DFT results

[revPBE] δ-MoN (P63mc), -1.5% (0001) biaxial strain, out-of-plane dimension fixed: electronic DOS in a window of about ±0.4 eV centered on the Fermi energy = 0.409 states/eV per atom
[revPBE+D3(BJ)] Ga5AlN5P (P3m1), +1.5% shear strain between [1-100] and [11-20]: electronic DOS in a window of about ±0.4 eV centered on the Fermi energy = 0.046 states/eV per atom
[DFT-PBEsol] HfNb3O8 (C2/m): electronic DOS in a window of about ±0.4 eV centered on the Fermi energy = 0.526 states/eV per atom
[rVV10] W2PtReS8 (P3m1): electronic DOS in a window of about ±0.4 eV centered on the Fermi energy = 0.440 states/eV per atom, spin polarisation in the vicinity of the Fermi level = 6.12 %, maximum atom-resolved spin moment = 0.249 μ_B
[DFT (LDA)] Pb2CGe (Cm): electronic DOS in a window of about ±0.4 eV centered on the Fermi energy = 0.331 states/eV per atom
[DFT-PBE] Li (Im-3m), started as I-43d: electronic DOS in a window of about ±0.4 eV centered on the Fermi energy = 0.474 states/eV per atom
[DFT-PBE] Ta3NbSe10 (P4mm): electronic DOS in a window of about ±0.4 eV centered on the Fermi energy = 0.521 states/eV per atom
[DFT-PBE] Y3Ti2AlO9 (P-3m1), cell parameters taken from La3Ti2AlO9: electronic DOS in a window of about ±0.4 eV centered on the Fermi energy = 0.342 states/eV per atom, spin polarisation in the vicinity of the Fermi level = 20.37 %, maximum atom-resolved spin moment = 0.404 μ_B
[r2SCAN+rVV10] AgRu (P-6m2): electronic DOS in a window of about ±0.4 eV centered on the Fermi energy = 1.275 states/eV per atom
[DFT (LDA)] Cr2WMoN4 (P3m1), P3m1 order with 9% unlike pairs: electronic DOS in a window of about ±0.4 eV centered on the Fermi energy = 0.586 states/eV per atom
[DFT-PBE] BaSr2Nb3O9 (P4/mmm), biaxial ε∥ = +0.8%, (110) plane (remark: doubtful): electronic DOS in a window of about ±0.4 eV centered on the Fermi energy = 0.251 states/eV per atom, strain energy per atom = 1.487 meV atom⁻¹
[DFT-PBEsol] Co3Pt3Al2 (Fmmm), ferromagnetically ordered: electronic DOS in a window of about ±0.4 eV centered on the Fermi energy = 1.060 states/eV per atom, spin polarisation in the vicinity of the Fermi level = -66.25 %, maximum atom-resolved spin moment = 1.560 μ_B
[DFT-PBE] Cu6SeO5 (P3m1), at 1.5 GPa: electronic DOS in a window of about ±0.4 eV centered on the Fermi energy = 0.686 states/eV per atom
[LAK] Ti2Nb3WN6 (P3m1): electronic DOS in a window of about ±0.4 eV centered on the Fermi energy = 0.426 states/eV per atom
[DFT-PBEsol] V3CN2 (C2/m): electronic DOS in a window of about ±0.4 eV centered on the Fermi energy = 0.716 states/eV per atom
[DFT-PBEsol] spinel MgTi2O4: electronic DOS in a window of about ±0.4 eV centered on the Fermi energy = 0.569 states/eV per atom
[PBE+D3(BJ)] VSn3S6Se2 (P2/m), biaxial ε∥ = +1.6%, (001) plane: electronic DOS in a window of about ±0.4 eV centered on the Fermi energy = 0.377 states/eV per atom, spin polarisation in the vicinity of the Fermi level = 48.04 %, maximum atom-resolved spin moment = 0.858 μ_B, strain energy per atom = 4.211 meV atom⁻¹, average in-plane stress (σxx + σyy)/2 (tensile > 0) = 1.791 GPa
[DFT-PBEsol] Ba2La2MnO6 (I4/mmm) (remark: doubtful): electronic DOS in a window of about ±0.4 eV centered on the Fermi energy = 0.199 states/eV per atom, spin polarisation in the vicinity of the Fermi level = -34.22 %
[DFT-r2SCAN] InB2N3 (P63/mmc): electronic DOS in a window of about ±0.4 eV centered on the Fermi energy = 0.107 states/eV per atom
[DFT (LDA)] Co3Ni2Si10 (R-3m), -3% biaxial strain in the (11-20) plane: electronic DOS in a window of about ±0.4 eV centered on the Fermi energy = 0.203 states/eV per atom, strain energy per atom = 27.49 meV atom⁻¹, average in-plane stress (σxx + σyy)/2 (tensile > 0) = -12.47 GPa
[vdW-DF] MoW2N3 (P-62c) (remark: doubtful: the cell's symmetry or starting geometry may have kept it from a lower structure): electronic DOS in a window of about ±0.4 eV centered on the Fermi energy = 0.548 states/eV per atom
[DFT-PBE] TaNbN2 (P-6): electronic DOS in a window of about ±0.4 eV centered on the Fermi energy = 0.123 states/eV per atom
[r2SCAN+rVV10] SnC11 (P-6m2): electronic DOS in a window of about ±0.4 eV centered on the Fermi energy = 0.072 states/eV per atom
[DFT-PBE] Mg10TlIn (C2), -2.4% biaxial strain in the (001) plane: electronic DOS in a window of about ±0.4 eV centered on the Fermi energy = 0.398 states/eV per atom, average in-plane stress (σxx + σyy)/2 (tensile > 0) = -1.441 GPa